Calculated properties

formula & space group & theory & remark & energy of mixing from TeAsI and TePI in the P3m1 structure [meV/atom] \\
\hline
Te4As3PI4 & P3m1 & LDA+SOC & doubtful: it includes the strain energy of another functional's geometry & 1.418 \\